Computed values

Compound & Space group & Method & Remark & Result \\
\hline
Al(100)/Ba$_{2}$In$_{2}$O$_{5}$(100) & - & r2SCAN+rVV10 & this method failed a lab check: work of separation & separation work 3.00 J m-2 \\
Fm-3m Pt(100) on Pm-3m CsPbBr3(100) & - & r2SCAN+rVV10 with HSE06 band edges & this method failed a lab check: a barrier's change between two metals on one substrate & hole barrier height 0.194 eV \\
TiO(001)/hexagonal GaN(11$\bar{2}$0) & - & r2SCAN+rVV10 & - & shortest interatomic distance across the interface 1.90 angstrom; interface dipole -1.05 eV \\
CsH(100)/Sc$_{2}$O$_{3}$(100) & - & r2SCAN+rVV10 & - & separation work 1.29 J m-2; shortest interatomic distance across the interface 2.04 angstrom; interface dipole -1.42 eV \\
P63mc MoN(11-20) on I4/mmm In(101) & - & r2SCAN+rVV10 & - & separation work 2.02 J m-2; shortest interatomic distance across the interface 2.29 angstrom; contact potential difference Φ(MoN) − Φ(In) 0.0883 eV \\
MgCl$_{2}$(0001)/cubic HfO$_{2}$(111) & - & r2SCAN+rVV10 & - & separation work 0.337 J m-2; shortest interatomic distance across the interface 3.35 angstrom; interface dipole -0.435 eV \\
Fm-3m BaSe(100) on Pnma Sr2Sn(100) & - & r2SCAN+rVV10 & - & separation work 0.607 J m-2; shortest interatomic distance across the interface 2.99 angstrom; interface dipole -0.191 eV \\
Mo(111)/hexagonal BN(0001) & - & r2SCAN+rVV10 & - & shortest interatomic distance across the interface 2.59 angstrom; interface dipole 1.57 eV \\
NaCl(100)/In$_{2}$S$_{3}$(001) interface & - & r2SCAN+rVV10 with HSE06 band edges & - & valence band offset E$_{v}$(NaCl) − E$_{v}$(In$_{2}$S$_{3}$) -1.64 eV; conduction band offset E$_{c}$(NaCl) − E$_{c}$(In$_{2}$S$_{3}$) 3.11 eV \\
P-3m1 MgI2(0001) on F-43m GaAs(111)B & - & r2SCAN+rVV10 & - & separation work 0.239 J m-2; shortest interatomic distance across the interface 2.90 angstrom; interface dipole -0.904 eV \\
InAsP (P content 75%)/InGaSb (In content 56.25%), strained to Al$_{0.25}$Ga$_{0.75}$Sb (110) & - & HSE06+SOC & - & conduction band offset E$_{c}$(In$_{0.5625}$Ga$_{0.4375}$Sb) − E$_{c}$(InAs$_{0.25}$P$_{0.75}$) 0.676 eV; calculated band gap E$_{g}$ of InAs$_{0.25}$P$_{0.75}$ 0.598 eV \\
Ni4Zn2Si & P4/mmm & r2SCAN & - & magnetic moment per atom 0.0 μ_B/atom \\
NbGa$_{3}$(001)/cubic ZnS(100) & - & r2SCAN+rVV10 & - & shortest interatomic distance across the interface 2.62 angstrom; interface dipole 0.196 eV \\
In0.6875Al0.3125As/In0.5Ga0.5Sb on GaSb(110) & - & HSE06+SOC & - & conduction band offset E$_{c}$(In$_{0.5}$Ga$_{0.5}$Sb) − E$_{c}$(In$_{0.6875}$Al$_{0.3125}$As) 0.645 eV; valence band offset E$_{v}$(In$_{0.6875}$Al$_{0.3125}$As) − E$_{v}$(In$_{0.5}$Ga$_{0.5}$Sb) -0.833 eV; calculated band gap E$_{g}$ of In$_{0.6875}$Al$_{0.3125}$As 0.580 eV; calculated band gap E$_{g}$ of In$_{0.5}$Ga$_{0.5}$Sb 0.392 eV \\
RbErO$_{2}$(0001)/Sr$_{2}$NI(0001) & - & r2SCAN+rVV10 & - & separation work 0.185 J m-2; shortest interatomic distance across the interface 3.68 angstrom; interface dipole -2.17 eV \\
Fm-3m CaO(100) on Pnma SrGd2O4(001) & - & r2SCAN+rVV10 & - & separation work 1.21 J m-2; shortest interatomic distance across the interface 2.35 angstrom; interface dipole -0.890 eV \\